{"compound": "RbBS3", "space_group": "P2_1/c", "system": "H at an interstitial site (H(i)), at the chemical potential limit most favorable to the defect", "method": "r2SCAN with HSE06 band edges", "formation energy (EF = Eg/2) [eV]": 1.16}
{"compound": "BeCd3Te4", "space_group": "P-43m", "system": "Be vacancy defect (VBe), at the chemical potential limit most favorable to the defect", "method": "r2SCAN+rVV10 with HSE06 band edges", "remark": "further charges may be stable", "formation energy (EF = Eg/2) [eV]": 0.43}